DFT results

compound, space group, case, functional, remark, defect formation energy [eV]
Ta-Ni compound TaNi7, "P-6m2, No. 187", "V_Ni^{0} (site 2 of 3), in the tantalum-rich limit, using a cell of 24 atoms", PBEsol, -, 1.50
sodium manganese zirconium selenide (Na2MnZrSe4), "P2/m, No. 10", "V_Na^{0} (site 1 of 2), 32 atoms per supercell, pure elements as reference", PET-OMat-S (machine-learned potential), not the ground state, 1.58
Mg15Si, P-6m2, "neutral Mg vacancy (site 2 of 5), 48-atom cell, Si-rich", MACE-MPA-0 (machine-learned potential), -, 0.80
La-Ir-Pt-Sn compound La2Ir3PtSn4, "P-4m2, No. 115", "V_Sn^{0} (site 2 of 3), 30 atoms per supercell, pure elements as reference", r²SCAN, -, 2.79